DFT results

| Formula | System | Functional | Remark | Quadrupole coupling C_Q of ⁷¹Ga [MHz] | Field-gradient asymmetry η |
|---|---|---|---|---|---|
| amorphous InGaZnO4 of low density (5.53 g/cm³) | Ga atom (bonded to 4 O; 3.87 Å from the defect) at an O vacancy holding one H (charge +1; as H on metal; the missing O was bonded to 1 In, 1 Ga and 1 Zn; nearest metals Zn at 1.9 Å, In at 2.1 Å, Ga at 2.7 Å, Zn at 3.4 Å and Zn at 3.4 Å) | r2SCAN | such values missed their lab check; a learned potential made the glass; includes a lasting rearrangement of the glass | 16.6 | 0.54 |